Q: What does r2SCAN meta-GGA give for a neutral missing indium atom in AlInSb2 (P-4m2) (In-rich regime)?
A: The defect formation energy is 2.94 eV.